At the DFT (r2SCAN) level, Zr$_{4}$Fe$_{5}$Al in No. 123 shows an absorption of a small sphere in water (400 to 700 nm) of 12 μm²/μm³ and an absorption of a small sphere in water (700 to 1350 nm) of 4.2 μm²/μm³.

According to DFT (r2SCAN), La$_{4}$IrSn$_{2}$ in No. 12 has an absorption of a small sphere in water (400 to 700 nm) of 15 μm²/μm³ and an absorption of a small sphere in water (700 to 1350 nm) of 5.1 μm²/μm³.

At the DFT (r2SCAN) level, Mg$_{3}$NiCu$_{2}$ in No. 65 shows an absorption of a small sphere in water (400 to 700 nm) of 15 μm²/μm³ and an absorption of a small sphere in water (700 to 1350 nm) of 4.2 μm²/μm³.

According to DFT (r2SCAN), Ba2CuIn7 in P-4m2 has an absorption of a small sphere in water (400 to 700 nm) of 14 μm²/μm³ and an absorption of a small sphere in water (700 to 1350 nm) of 5.5 μm²/μm³.

At the DFT (r2SCAN) level, Ni$_{5}$Al$_{3}$Si$_{2}$ in No. 63 shows an absorption of a small sphere in water (400 to 700 nm) of 19 μm²/μm³ and an absorption of a small sphere in water (700 to 1350 nm) of 6.5 μm²/μm³.

According to DFT (r2SCAN), Ba$_{2}$CuAu$_{4}$Ga$_{3}$ in No. 115 has an absorption of a small sphere in water (400 to 700 nm) of 24 μm²/μm³ and an absorption of a small sphere in water (700 to 1350 nm) of 5.2 μm²/μm³.

According to DFT (r2SCAN), CaCo$_{3}$Ga$_{2}$ in No. 191 has an absorption of a small sphere in water (400 to 700 nm) of 18 μm²/μm³ and an absorption of a small sphere in water (700 to 1350 nm) of 5.7 μm²/μm³.

According to DFT (r2SCAN), Y$_{3}$Zn$_{11}$ in No. 71 has an absorption of a small sphere in water (400 to 700 nm) of 16 μm²/μm³ and an absorption of a small sphere in water (700 to 1350 nm) of 4.5 μm²/μm³.

At the DFT (r2SCAN) level, Nb$_{3}$PSe$_{3}$ in No. 176 shows an absorption of a small sphere in water (400 to 700 nm) of 18 μm²/μm³ and an absorption of a small sphere in water (700 to 1350 nm) of 5.6 μm²/μm³.

At the DFT (r2SCAN) level, Ta$_{2}$V$_{3}$Ge in No. 166 shows an absorption of a small sphere in water (400 to 700 nm) of 12 μm²/μm³ and an absorption of a small sphere in water (700 to 1350 nm) of 4.7 μm²/μm³.

At the DFT (r2SCAN) level, TiMnCoPt in No. 216 shows an absorption of a small sphere in water (400 to 700 nm) of 8.8 μm²/μm³ and an absorption of a small sphere in water (700 to 1350 nm) of 4.0 μm²/μm³.

According to DFT (r2SCAN), HfTi5Ru4 in P4/mmm has an absorption of a small sphere in water (400 to 700 nm) of 7.8 μm²/μm³ and an absorption of a small sphere in water (700 to 1350 nm) of 3.9 μm²/μm³.

According to DFT (r2SCAN), CaPdBN in No. 129 has an absorption of a small sphere in water (400 to 700 nm) of 14 μm²/μm³ and an absorption of a small sphere in water (700 to 1350 nm) of 9.9 μm²/μm³.

At the r2SCAN+rVV10 level, Sc$_{5}$Se$_{8}$ in No. 12 shows an absorption of a small sphere in water (400 to 700 nm) of 6.8 μm²/μm³ and an absorption of a small sphere in water (700 to 1350 nm) of 5.9 μm²/μm³.

At the DFT (r2SCAN) level, TaCrIr$_{2}$ in No. 123 shows an absorption of a small sphere in water (400 to 700 nm) of 7.3 μm²/μm³ and an absorption of a small sphere in water (700 to 1350 nm) of 3.8 μm²/μm³.

According to DFT (r2SCAN), TiPd2Cu in P4/mmm has an absorption of a small sphere in water (400 to 700 nm) of 9.2 μm²/μm³ and an absorption of a small sphere in water (700 to 1350 nm) of 3.9 μm²/μm³.